Computed values

cubic Co4YMg (F-43m, cubic); PBEsol; volume 14 Å³ per atom
zinc-blende BeS (F-43m); r2SCAN; mean lattice thermal conductivity at 300 K 149.3 W/(m K); mean lattice thermal conductivity at 300 K with a single isotope of each element 162.4 W/(m K)
trigonal ordered Ga0.25Al0.75As0.25Sb0.75 (P3m1, trigonal), +1.2% uniaxial strain parallel to [0001]; HSE06; calculated smallest direct gap 0.270 eV; energy relative to the unstrained cell 1.434 meV/atom; uniaxial stress, positive in tension 1.388 GPa
monoclinic ordered In0.25Ga0.75As (Pm, monoclinic); PBEsol; formation energy -0.3 eV per atom
trigonal Mg5SrP4 (P-3m1, trigonal); PBEsol; elastic Debye temperature 433.8 K
LiNO2 (Imm2); AM05; volume 10 Å³ per atom
tetragonal B2PSb (P-4m2, tetragonal); HSE06 (remark: without LO-TO splitting); highest zone-center phonon 733 cm⁻¹
orthorhombic Ga4CO4 (Cmc21, orthorhombic); LDA; formation energy -1.5 eV per atom
CsGaNH (P3m1); r2SCAN; formation energy -0.1 eV per atom
monoclinic HgTi2I2Br2 (C2/m, monoclinic); PBEsol; shear modulus (Hill average) 10.30 GPa; Young's modulus (Hill average) 25.26 GPa; highest zone-centre vibration of the computed cell 302.4 cm⁻¹; energy of mixing from Ti2HgBr4 and Ti2HgI4 in the C2/m structure 8.572 meV/atom; Poisson's ratio (Hill average) 0.226; longitudinal speed of sound in a polycrystal 2.234 km/s
monoclinic GaInSe2Te (Cm, monoclinic), under biaxial strain of -2.25% in the (001) plane; r2SCAN+D3(BJ); lattice constant a 6.817 Å; lattice constant b 3.939 Å; lattice constant c 20.23 Å; density 5.784 g/cm³; mean distance to the nearest neighbour 2.539 Å; shortest distance from Ga to its first shell of neighbours 2.325 Å
Ba10CaLa (I4/mmm), -1% biaxial strain in the (100) plane; MACE-MPA-0 (machine-learned potential); energy relative to the unstrained cell 0.919 meV/atom; mean in-plane stress, positive in tension -0.260 GPa